First-principles data

LAK on r2SCAN geometries run on underdense amorphous InGaZnO4 of density 5.53 g/cm³, In atom (bonded to 5 O; 2.80 Å from the defect) at interstitial H (charge -1; as a hydroxyl; nearest metals In at 2.5 Å, Ga at 2.6 Å, In at 2.8 Å, In at 2.8 Å and Zn at 2.9 Å) (remark: such values missed their lab check, which had only other elements; a learned potential made the glass; it may ionize in a larger cell; metals trap two of the electrons, and in HSE06 such forms are almost never as stable as charge +1) finished: C_Q(¹¹⁵In) = 160 MHz